Calculated properties

[r²SCAN] AlRh2Mg (space group Fm-3m, #225): reflectance at a wavelength of 450 nm = 47 %, reflectance at a wavelength of 550 nm = 52 %, reflectance at a wavelength of 633 nm = 55 %, reflectance at a wavelength of 650 nm = 55 %
[HSE] MnBaO2Cl (space group Cmcm, #63): calculated E_g^dir = 4.82 eV